First-principles data

reaction HCl* → Cl* + H* on Si-terminated NbSi₂(101̄2) precovered with 13.7 O per nm², 1.53 nm² cell by r²SCAN+rVV10//rev-vdW-DF2 (remark: the same calculation in rev-vdW-DF2 missed its lab check on clean surfaces' barriers; the surface itself rearranges; the layer rearranges into a lower form than its reference; the layer has a lower arrangement that the search missed; counts from the reactant's rearranged layer; the top may be too high, as its layer is in a higher form than the reactant's; may include a further rebuilding of the surface; a lower path, on which other bonds change too, may exist; no saddle, as the path falls straight to the products) => ΔE from the separately adsorbed products to the top of the proposed path 2.69 eV
diffusion of the pair of substitutional Cu and a vacancy on Ti sites along the Σ13 (510)[001] symmetric tilt grain boundary in rock-salt TiN by RPBE (remark: not checked against measurements) => energy barrier to migration along [001] 2.56 eV, energy barrier to migration along [15̄0] 3.44 eV, lowest-direction migration energy relative to bulk -0.05 eV, migration barrier in the easiest direction minus the bulk's, plus the segregation energy -1.43 eV
transition state of the gas-phase protolysis Pt(CH3)(NH2)2Cp + NH3 → Pt(NH2)3Cp + CH4, singlet path by ωB97X-D3(BJ) => imaginary frequency magnitude 1330 cm-1, r(Pt–H) for the extra bond linking the two reactants 1.88 Å, order of the additional platinum-hydrogen bond between the two reacting species from Mayer analysis 0.14, sum of Hirshfeld atomic charges Σq over the fragment from reactant 1 0.08 e
gas-phase reaction MoH2Cp2 + SiF(OH)(OSiH3)2 → MoH(OSiF(OSiH3)2)Cp2 + H2, second reactant: a molecular model of a silanol beside a fluoride; surface modeled: silica by PW6B95-D3(BJ)//ωB97X-D3(BJ) (remark: not checked against measurements) => ΔH_rxn at 298 K -25.2 kJ mol⁻¹
H at the transition state for diffusion into the stepped Rh(211) surface, 1.4 H atoms/nm², between its most stable site up to 2.15 Å deep and that 2.15 to 4.3 Å deep by rev-vdW-DF2 => maximum relaxation distance of any host atom 0.17 Å, host-lattice distortion energy E_dist 0.34 eV
bare Ir(111), ordered monolayer of the phosphonic acid C11H26NO3P (R-PO(OH)2 → RPO3H* + ½ H2, R = 11-aminoundecyl), 4.49 molecules per nm², 2 per cell by rev-vdW-DF2 => number of gauche defects in the tails 0 per cell, avg. no. of bonds to substrate 2 per molecule, mean bond length between adsorbate O and surface Ir 2.16 Å
transition state of the gas-phase ligand exchange NbH3Cp2 + AlCl3 → NbH3CpCl + AlCpCl2, singlet path, step 1 of 2 by ωB97X-D3(BJ) => r(Al–C) for the bond made in the reaction 2.04 Å, Mayer bond order for the aluminum–carbon bond established in the course of the reaction 0.69
AlAs (F-43m) with O replacing 1.56% of the As atoms (3.4×10²⁰ cm⁻³), periodic array of neutral dopants, at the undoped r2SCAN lattice, site symmetry 3m, no spin-orbit coupling by TASK on r²SCAN geometries (remark: not checked against measurements) => O character of the CBM 0.7 %, energy of the minority-spin conduction band edge relative to the majority-spin edge 0.046 eV
gaseous IrO, name: iridium monoxide by binary-encounter-Bethe (BEB) theory on G0W0 levels//ωB97X-D3(BJ) (remark: not checked against measurements; a ground state's spin is unsure) => electron-impact total ionization cross section (TICS) at 10 eV 0.281 Å², electron-impact total ionization cross section (TICS) at 12 eV 1.08 Å², electron-impact total ionization cross section (TICS) at 15 eV 2.37 Å², electron-impact total ionization cross section (TICS) at 20 eV 4.34 Å², electron-impact total ionization cross section (TICS) at 30 eV 6.69 Å², electron-impact total ionization cross section (TICS) at 50 eV 8.46 Å²
surface step AlH(CH₃)₂(ads) → AlH(CH₃)(ads) + CH₃(ads) on Al/Ni-terminated NiAl(110) with a preadsorbed acac coverage of 2.4 nm⁻², 1.64 nm² cell, acac: acetylacetonate by harmonic transition-state theory on RPBE//rev-vdW-DF2 (remark: an adsorbed state may be short-lived) => lg(k_fwd/s⁻¹) at 200 °C 6.9, lg(k_fwd/s⁻¹) at 300 °C 7.9, lg(k_fwd/s⁻¹) at 400 °C 8.5
amorphous In-Ga-Zn-O (In:Ga:Zn = 2:3:1), O atom (bonded to 1 In and 2 Ga; 3.31 Å from the defect) at an O vacancy holding one H (charge +1; as H on metal; the missing O was bonded to 2 In, 1 Ga and 1 Zn; nearest metals Ga at 2.1 Å, In at 2.2 Å, Zn at 2.3 Å, In at 2.9 Å and Ga at 3.5 Å) by r2SCAN (remark: such values missed their lab check; a learned potential made the glass) => ¹⁷O quadrupole coupling C_Q (eQV_zz/h) 6.14 MHz, η (EFG) 0.32
glassy GeO₂, one HF molecule, at one cell's bottleneck, centred 3.02 Å from the nearest atom of the undisturbed glass, closest contact H to O 2.35 Å by r²SCAN+rVV10 (remark: a learned potential made the glass; a lower path may be missing) => hop distance over the barrier 4.2 Å, largest shift in position of a glass atom from before to after the hop 0.2 Å, Em of that single hop from its higher-energy site (coarser settings) 0.15 eV, ΔE‡ for that one hop from the deeper to the shallower site (coarser settings) 0.42 eV
CH₃CHCH₂* → CH₂CHCH₂* + H* step on PtSi(011) with Si termination, axes b < a < c, and 12.7 Pt per nm² preadsorbed, 1.58 nm² cell by harmonic transition-state theory on r²SCAN+rVV10//rev-vdW-DF2 (remark: the same calculation in rev-vdW-DF2 missed its lab check on clean surfaces' barriers; the layer has a lower arrangement that the search missed; the surface itself rearranges; counts from the reactant's rearranged layer; the layer is metastable) => log10 of the reaction probability per gas-surface collision at 300 °C 0.0
aqueous conversion of [Cu(C2H3O3)(H2O)] (distorted T-shaped, singlet, ligand bound by 1 alcohol OH and 1 carboxyl O, protonated at coordinated alcohol O) to [Cu(C2H3O3)(H2O)2] (T-shaped, singlet, ligand bound by 1 carboxyl O, protonated at alcohol O), balanced by liquid water; ligand, in any protonation state: glycolate by r²SCAN-D4/SMD//B3LYP-D4 with no outer waters (remark: not checked against measurements) => ΔG°(25 °C) -2.8 kJ mol⁻¹
monoclinic HfO₂, V_O–Sr_Hf center, charge -2, on the O site with 3 Hf at 2.04 to 2.14 Å, atom: O with 2 Hf at 1.95 to 2.04 Å and 1 Sr at 2.28 Å, 2.3 Å from the defect by r²SCAN ΔSCF (remark: such values missed their lab check) => O 1s binding energy shift with respect to the corresponding site in the pristine bulk -1.08 eV, O 1s XPS chemical shift vs. the mean of all oxygen sites in the defect-free crystal -1.33 eV, initial-state component of the oxygen 1s XPS chemical shift, referenced to the same crystallographic site in the defect-free host -1.10 eV, screening contribution to the O 1s binding-energy shift with respect to the corresponding site in the pristine crystal 0.02 eV
Hf(NH₃)Cl₃(a) → HfCl₃(a) + NH₃(a), HfN(100), Hf/N termination by rev-vdW-DF2 (remark: this method puts whole depositions too far uphill) => reaction energy with each species adsorbed separately 0.16 eV
6-layer stack of InSe in AbbA BccB AbbA BccB AbbA BccB stacking, sites lettered from the bottom, anions in capitals by rev-vdW-DF2 (remark: not checked against measurements; sensitive to the choice of valence shells) => interlayer binding energy Eb per interface 15.87 meV/Å²
amorphous oxide of In and Ga in the atomic ratio 1:2, O atom (bonded to 2 In and 2 Ga; 3.62 Å from the defect) at interstitial H (charge -1; as a hydroxyl; nearest metals Ga at 2.4 Å, Ga at 2.4 Å, Ga at 2.5 Å, Ga at 2.7 Å and In at 2.9 Å) by r2SCAN (remark: not checked against measurements; a learned potential made the glass; metals trap two of the electrons, and in HSE06 such forms are almost never as stable as charge +1; includes a lasting rearrangement of the glass; without the cell's charged background, about 0.2 eV higher per unit of positive charge; with the core hole its sign may differ) => initial-state chemical shift of the O 1s binding energy from its mean in the defect-free film 0.23 eV, initial-state ΔBE(O 1s) vs. the same atom without the defect 0.10 eV
SiO₂-covered 4H-SiC(112̄0), C atom (bonded to 1 C at 1.56 Å and 3 Si at 1.92 to 1.95 Å; 1.7 Å from the defect's centre; 5.5 Å into the 4H-SiC from the interface) at a Si vacancy (charge +1; spin moment 1 μB; 6.8 Å into the 4H-SiC from the interface) in a stack by PBEsol ΔSCF on HSE06 geometries (remark: atoms' shifts narrowly missed their lab check; one small model of the interface; the mean of any spin-split line; atoms move off their sites) => C 1s binding energy shift with respect to the average in the interior of defect-free 4H-SiC 1.03 eV
α-Al₂O₃ (space group R3̄c), Sn_Al, net spin 1 μB at charge 0 and 0 μB at charge -1 by DD-r²SCAN (remark: one charge is never the lowest (negative U); such values missed their lab check) => free-to-bound emission linewidth at 0 K (electron capture in charge state 0) 0.74 eV, emission linewidth at 0 K for hole capture by the -1 charge state 0.71 eV
(0001)-oriented AlN with three-quarters of a monolayer of fluorine atoms, referenced to the topmost aluminum layer, surface F atom (bonded to Al; level with the adsorbate-free surface's top heavy atom; F-Al 1.65 Å; one of 2 alike) beside reacted SiMe3Cl (split into C3H9Si (on F) and Cl (on Al)), coverage 1.00 per nm² by r²SCAN on r²SCAN+rVV10 geometries (remark: the slab has an unscreened polarization field; other products may be lower) => ground-state Bader charge of F -0.85 e, Bader charge on F in the core-hole state, including the charge of the hole -0.01 e
V_O + 2H defect close to the orthorhombic Hf₀.₅Zr₀.₅O₂(100)/amorphous Al₂O₃ interface, 0.0 Å into the amorphous Al2O3 from interface 1 by HSE06 (remark: one site in one model; not checked against measurements) => energy released on binding 2 free H atoms at constant charge +1 4.30 eV, energy released on binding 2 free H atoms at constant charge 0 5.50 eV, energy released on binding 2 free H atoms at constant charge -1 5.53 eV, energy released on binding 2 free H atoms at constant charge -2 6.05 eV, binding energy (positive if bound) relative to 2 free H atoms (Fermi level at the CBM of orthorhombic Hf0.5Zr0.5O2) 5.89 eV
the transition state of the gas-phase ligand exchange Mo(CH2CHCH2)Cp(CO)2 + Al(CH3)2Cl → MoCpCl(CO)2 + Al(CH2CHCH2)(CH3)2, singlet path, step 1 of 2 by ωB97X-D3(BJ) => scissile Mo–C bond distance 2.25 Å, Mayer bond order of the reaction's scissile Mo–C bond 1.07, scissile Al–Cl bond distance 2.16 Å, Mayer bond order of the reaction's scissile Al–Cl bond 0.96, r(Mo–Cl) for the bond made in the reaction 3.33 Å, Mayer bond order for the molybdenum–chlorine bond established in the course of the reaction 0.12
a shorted capacitor of polar (Pca21) HfO2 (001) between Si-ended WSi2(001) electrodes, 8 cation planes thick, tetragonal WSi2 strained to fit the film, abrupt single-domain model, polarization counted from cubic fluorite, polarized from bottom to top, with one O moved from the film's outermost layer into the electrode at the bottom interface, one per 52 Å², neutral cell by r²SCAN+rVV10 (remark: not checked against measurements) => relaxed vacancy–W nearest-neighbor distance 2.38 Å, relaxed vacancy–Si nearest-neighbor distance 2.21 Å, relaxed vacancy–O nearest-neighbor distance 2.53 Å, relaxed vacancy–Hf nearest-neighbor distance 2.34 Å, relaxed distance from the displaced O to its nearest W neighbor 2.11 Å, relaxed distance from the displaced O to its nearest Si neighbor 1.81 Å
GaN, Hᵢ–Ca_Ga center, charge 0, atom: Ca with 4 N at 2.22 to 2.28 Å, part of the defect by r2SCAN => ground-state Bader charge of Ca 1.45 e
protonolysis intermediate (IrF₅I + HI → IrF₄I₂ + HF, gas phase), quartet, whose only reacting bonds are the old Ir-F and the new H-F by ωB97M-V//ωB97X-D3(BJ) (remark: not checked against measurements; strong spin-orbit coupling is left out) => enthalpy at 298 K with respect to the infinitely separated reactants -116.3 kJ mol⁻¹
aqueous PO(OH)₂-OPO(OH)₂ + HF₂⁻ reaction (P–O cleavage, cluster model of phosphosilicate glass), 3 further explicit waters, etchant at 1 mol/L, associative path by LC-ωPBE-D3(BJ)/SMD//B3LYP-D4 (remark: this method missed its lab check) => log10 k (Eyring, per bond, k in s⁻¹, 25 °C, 1 M etchant) -3.3
anatase TiO₂, N_O, net spin 1 μB at charge +2 and 0 μB at charge +1, in a metastable form at charge +1 by r2SCAN (remark: one charge is never the lowest (negative U); it has rearranged away from the named sites; a lower electronic state was found; one vibration describes it poorly; the host also self-traps holes; such barriers missed their lab check, and real ones can be far lower) => classical hole-capture energy barrier from the crossing of the configuration-coordinate curves, initial charge +1 0.25 eV, hole capture barrier from Marcus theory (initial charge state +1) 0.19 eV
monoclinic Ga₂O₃, N_O–Fe_Ga center, charge +1, spin 5/2, on the Ga site with 6 O at a mean 2.00 Å and the O site with 3 Ga at a mean 1.87 Å, about Cs symmetry, nucleus: O with 3 Ga at 1.87 to 2.09 Å and 1 Fe at 2.01 Å, 2.01 Å from the atom with the most spin by PBEsol on HSE06 geometries => isotropic part of the ¹⁷O hyperfine tensor -10.3 MHz, ¹⁷O dipolar hyperfine coupling T (A∥ = a_iso + 2T) -3.38 MHz, nuclear quadrupole coupling constant of ¹⁷O -2.55 MHz, local spin population from Voronoi analysis 0.128 electrons
GaInZnO₄ (space group R3m), Sb_Ga, ordered model, charge +2, no free-carrier scattering, 1e20 defects/cm³ by r²SCAN + T-matrix and Boltzmann transport (remark: this method missed its lab check on dopants that give free carriers; the defect's scattering is probably a little low; the real, disordered material conducts heat much less well) => average rate of phonon scattering by defects at 1.5 THz 1.3 ns⁻¹
interstitial H in the SiO₂/Ge(001) interface region, 1.0 Å into the amorphous SiO2 from interface 2, bonded to 1 O at charge +1, bonded to 1 O at charge -1 by HSE06 (remark: one site in one model; shallow levels aren't counted; includes a wider rearrangement of the stack; the H stays a proton, with its electrons on the stack's own atoms) => stable charge state q for EF = EV (Ge) 1 e, defect charge state with the Fermi level at the Ge conduction band edge -1 e
atomic Cl adsorbate on the Si termination of Mo₃Si(110) after preadsorption of PF₃ to a surface density of 3.7 per nm², 1.35 nm² cell by r²SCAN+rVV10//rev-vdW-DF2 (remark: the same calculation in rev-vdW-DF2 missed its lab check on clean surfaces) => adsorption energy, with more negative values meaning stronger binding -3.32 eV, adsorption energy penalty vs. the clean surface (positive = weaker binding) 0.03 eV